{"compound": "(101)-oriented alpha-cristobalite SiO2 with 4.9 Q3 Si-OH surface sites per nm²", "system": "band of the O-H stretch of weakly hydrogen-bonded OH bonded to Hf and Si (one mode per cell) at the reacting site after the step Hf-O-H* + TiCl4 → Hf-O-TiCl3* + HCl (earlier: HfCl4 binds at O-H and loses Cl as HCl, then H2O replaces the grafted group's Cl with OH, releasing HCl (three times)), 1.6 nm² cell", "method": "rev-vdW-DF2", "remark": "such values missed their lab check in r2SCAN+rVV10; the product may have lower forms", "harmonic wavenumber [cm-1]": 3399}
{"compound": "Mo(110), with half a layer of O in threefold hollows (2×1)", "system": "band of the symmetric Mo-N stretch of NH bonded to two Mo and N (mixed with the skeletal bend at NH bonded to two Mo and N; one mode per cell) at the reacting site after the step N2H4 → NHNH2* + H* (N2H4 dissociates at a bond to H), 1.1 nm² cell", "method": "rev-vdW-DF2", "remark": "such values missed their lab check in r2SCAN+rVV10; the product may have lower forms", "harmonic wavenumber [cm-1]": 522}
{"compound": "β-Si3N4(10-10) with 4.5 NH2 and 4.5 NH per nm²", "system": "band of the N-H stretch of weakly hydrogen-bonded NH bonded to Hf and Si (one mode per cell) at the reacting site after the step N-H* + Hf(NMe2)4 → N-Hf(NMe2)3* + HNMe2, 1.3 nm² cell", "method": "DFT (PBEsol)", "remark": "such values missed their lab check in r2SCAN+rVV10; the product may have lower forms", "harmonic wavenumber [cm-1]": 3393}
{"compound": "otherwise H-passivated (110) surface of Si", "system": "band of the bend of SiH bonded to three Si (2 modes per cell) beside the reacting site before the step SnH4(g) → SnH3* + H* (at two bonded surface atoms (bare Si and bare Si)), 1.3 nm² cell", "method": "DFT (PBEsol)", "harmonic wavenumber (intensity-weighted mean) [cm-1]": 589}
{"compound": "OH/H-terminated AlN(10-10) (one OH on each surface Al, one H on each surface N)", "system": "band of the antisymmetric N-C stretch of CH3 bonded to N (3 modes per cell) at the reacting site after the step O-H* + Hf(NMe2)4 → O-Hf(NMe2)3* + HNMe2, 0.9 nm² cell", "method": "DFT (PBEsol)", "remark": "the product may have lower forms", "harmonic wavenumber (intensity-weighted mean) [cm-1]": 1177}
{"compound": "a-InGaZnO4 surface at a coverage of 6.9 OH/nm²", "system": "band of the bend of OH bonded to Ga and In (one mode per cell) at the reacting site before the step O-Si(SiCl3)Cl2* + H2O → O-Si(SiCl3)Cl(OH)* + HCl (earlier: Si2Cl6 binds at O-H and loses Cl as HCl; SiCl3 = trichlorosilyl), 1.2 nm² cell", "method": "r²SCAN+rVV10", "remark": "such values missed their lab check in r2SCAN+rVV10; one small patch, and a learned potential made the glass", "harmonic wavenumber [cm-1]": 991, "harmonic wavenumber with D in place of H [cm-1]": 742}
{"compound": "ferroelectric orthorhombic HfO2", "system": "La incorporated on the Hf sublattice neighboring the H interstitial (La_Hf–H_i), charge -2, C1 symmetry, local vibrational mode: the 2nd highest of 3", "method": "RPBE at r²SCAN's lattice", "harmonic wavenumber [cm-1]": 1136}